| formula | space group | case | functional | remark | result |
|---|---|---|---|---|---|
| In6AlP6Sb | #160 | neutral indium vacancy (V_In) (site 3 of 6), 42-atom cell | r2SCAN | doubtful: the moment doesn't fit the electron count, so bands are partly filled on this k-mesh | total spin moment per cell 0.556 Bohr magnetons; largest atomic spin magnetic moment 0.054 Bohr magnetons |
| YPt2Cu2 | #139 | - | HSE12s | - | theoretical band gap E_g 0.00 eV |
| wurtzite-stannite Cu2HgSiSe4 | - | titanium-for-mercury substitution (Ti_Hg), 1 in 4 | LDA | - | total spin moment per cell 1.925 Bohr magnetons; largest atomic spin magnetic moment 1.677 Bohr magnetons |
| arsenopyrite-type FeAsSe | - | - | r2SCAN | - | harmonic average of the effective mass of holes over crystal directions 2.045 m_e |